Simulation summary

Si0.5Ge0.5(100), with OH on each dimer's Si and H on its Ge, on alternate sides of the row versus amorphous SiO2 with 4.1 OH per nm², initial uptake of RuO4 with no inhibitor, precursor supplied at 10 Pa
functional: transition-state theory on rev-vdW-DF2//r2SCAN+rVV10 (no better than guessing on published processes)
remark: this method missed its lab check on sticking probabilities; first steps on ideal surfaces, not a film's selectivity; one patch of a glass that a learned potential made; the limits are for a further step that takes 1 s or no time; the slab has a lower form; this approach missed its lab check on selectivity
lower limit of log10 of the uptake rate on hydroxylated SiGe over that on SiO2 (150 °C): 12.2
lower limit of log10 of the uptake rate on hydroxylated SiGe over that on SiO2 (250 °C): 10.7
lower limit of log10 of the uptake rate on hydroxylated SiGe over that on SiO2 (350 °C): 9.6
upper limit of log10 of the uptake rate on hydroxylated SiGe over that on SiO2 (150 °C): 24.7
upper limit of log10 of the uptake rate on hydroxylated SiGe over that on SiO2 (250 °C): 23.1
upper limit of log10 of the uptake rate on hydroxylated SiGe over that on SiO2 (350 °C): 21.9

bare W(110), reaction C8H10N* + H2O → PhNMe2 + OH* at a full inhibitor layer of N,N-dimethylaniline (bound by PhNMe2 → C8H10N* + ½ H2; 2.0 per nm²), 1.48 nm² cell
functional: r2SCAN+rVV10
remark: this method missed its lab check on layers' densities and losses
energy of the adsorbed products relative to the separated reactants: -0.26 eV
reaction energy from the separated reactants to the separated products: 1.77 eV
desorption energy E_des of the gas-phase product: 2.03 eV

a-SiO2 slab with 4.1 surface OH per nm², reaction O-H* + HfCl4 → O-HfCl3* + HCl at a full inhibitor layer of (dimethylamino)dimethyl(octyl)silane (bound by SiMe2(nOct)(NMe2) + H* → SiC10H23* + C2H7N; 2.8 per nm²), surface cell area 1.45 nm²
functional: ωB97M-V//r2SCAN+rVV10
remark: not checked against measurements; one patch of a glass that a learned potential made; the slab has a lower form
E_TS − E(separated reactants): 1.17 eV
ΔE‡ (from the adsorbed state): 1.91 eV
ΔE_TS, inhibited minus uninhibited surface, each at its best site: 1.89 eV
energy of the adsorbed products relative to the separated reactants: 1.01 eV
reaction energy from the separated reactants to the separated products: 0.62 eV

bare Mo(110), reaction Mo(CO)6 → Mo(CO)5* + CO* at a full inhibitor layer of butanethiol (bound by BuSH → C4H9S* + ½ H2; 5.9 per nm²), 1.54 nm² cell, gas at 10 Pa
functional: transition-state theory on r2SCAN+rVV10
remark: not checked against measurements; a higher saddle may lie on the way; from a constrained structure, not a true saddle; the inhibitors move aside, over an unknown barrier; the top is only an upper limit; the top may be a constrained point on the way into the layer; with estimated vibrations
Arrhenius activation energy of the reaction from the adsorbed state at 250 °C: 1.61 eV
log k (base 10, k in s⁻¹) for the surface reaction from the adsorbed state at 250 °C: -5.2
log10 of the reactive sticking coefficient at 250 °C: -18.9